Calculated properties

With r2SCAN+rVV10, we obtain for Hg2LiKI6 (space group R-3) a ΔEf of -0.77 eV atom⁻¹. With r²SCAN, we obtain for NpLiN2 (space group I41/amd) a ΔEf of -1.27 eV atom⁻¹.